Simulation summary

AlMe3 adsorbed on hydroxylated wurtzite ZnO(0001), with 5.6 bridging OH per nm², coverage 0.92 per nm², reacted: split into AlC2H6 (on O) and CH3 (on Zn), 1 Al-C bond opened by rev-vdW-DF2//r2SCAN+rVV10 (remark: not checked against measurements; the slab has an unscreened polarization field; counts from the monomer, though the vapour can be largely dimers; other products may be lower) → energy of reactive adsorption from the gas phase, negative for exothermic adsorption -3.03 eV